Calculated properties

r2SCAN+rVV10 run on bare W(110), reaction C6H18NSi2* + H2O → SiMe3(NHSiMe3) + OH* at a full inhibitor layer of hexamethyldisilazane (bound by SiMe3(NHSiMe3) → Si2C6H18N* + ½ H2; 2.0 per nm²), 1.48 nm² cell (remark: some of the layer's molecules broke further as it was packed) finished: Bader charge of the reacting C atom at the transition state = -1.26 e, Bader charge of the reacting N atom at the transition state = -2.01 e, Bader charge of the reacting O atom at the transition state = -1.23 e, Bader charge of the reacting H atom at the transition state = 0.54 e
r2SCAN+rVV10 run on bare TiN(100), reaction Hf(NMe2)4 → C8H23HfN4* + H* (by C-H scission, on the surface's metal atoms; Hf(NMe2)4 = tetrakis(dimethylamido)hafnium) at a full inhibitor layer of butanal (bound by butanal → C4H7O* + ½ H2; 5.6 per nm²), less one molecule per cell,, 1.78 nm² cell (remark: an unconfirmed saddle) finished: Bader charge of the reacting C atom at the transition state = 0.19 e, Bader charge of the reacting H atom at the transition state = -0.28 e
r2SCAN+rVV10 run on Ru(0001) with O adatoms occupying 25% of the hcp hollow sites in a (2×2) array, reaction Ru(tmm)(CO)3 → Ru(tmm)(CO)2* + CO* (Ru(tmm)(CO)3 = tricarbonyl(trimethylenemethane)ruthenium), surface cell area 1.01 nm² finished: Bader charge of the reacting C atom at the transition state = 0.75 e
r2SCAN+rVV10 run on Cu (111), bare, reaction Ru(EtCp)2 → C14H17Ru* + H* (by C-H scission; Ru(EtCp)2 = bis(ethylcyclopentadienyl)ruthenium) at a full inhibitor layer of pivalic acid (bound by tBuCOOH → C5H9O2* + ½ H2; 3.4 per nm²), less one molecule per cell,, surface cell area 1.48 nm² (remark: the inhibitors move aside, over an unknown barrier) finished: Bader charge of the reacting C atom at the transition state = -0.24 e, Bader charge of the reacting H atom at the transition state = -0.02 e
r2SCAN+rVV10 run on OH-terminated α-cristobalite SiO2(101), 4.9 single SiOH/nm², reaction O-Sn(NMe2)3* + OH → O-Sn(NMe2)2(NMeCH2)* + H2O (hydrogen abstraction by a radical; following O-H* + Sn(NMe2)4 → O-Sn(NMe2)3* + HNMe2; the grafted Sn is bonded to one O of the surface), 1.63 nm² supercell finished: Bader charge of the reacting C atom at the transition state = 0.28 e, Bader charge of the reacting H atom at the transition state = 0.40 e, Bader charge of the reacting O atom at the transition state = -1.16 e
r2SCAN+rVV10 run on bare Mo(110), reaction NMe3 → C3H8N* + H* (by C-H scission; NMe3 = trimethylamine), 1.12 nm² cell finished: Bader charge of the reacting C atom at the transition state = 0.08 e, Bader charge of the reacting H atom at the transition state = -0.15 e
r2SCAN+rVV10 run on Pt (111), bare, reaction Hf(NMe2)4 → C8H23HfN4* + H* (by C-H scission; Hf(NMe2)4 = tetrakis(dimethylamido)hafnium) at a full inhibitor layer of trimethoxy(propyl)silane (bound by Si(nPr)(OMe)3 → SiC6H15O3* + ½ H2; 1.8 per nm²), less one molecule per cell,, surface cell area 1.67 nm² finished: Bader charge of the reacting C atom at the transition state = 0.25 e, Bader charge of the reacting H atom at the transition state = 0.06 e
r2SCAN+rVV10 run on otherwise H-terminated diamond (111) surface, reaction H(g) + CH3* → CH2* + H2(g) (abstraction by a radical) at a surface C atom, H on an adjacent C, 0.88 nm² surface cell finished: Bader charge of the reacting C atom at the transition state = -0.08 e
r2SCAN+rVV10 run on otherwise H-covered 4H-SiC(000-1) with bilayer steps, reaction H(g) + CH3* → CH2* + H2(g) (abstraction by a radical) at a surface Si atom at a step's edge, a neighbouring Si bears H, 2.62 nm² cell finished: Bader charge of the reacting C atom at the transition state = -0.80 e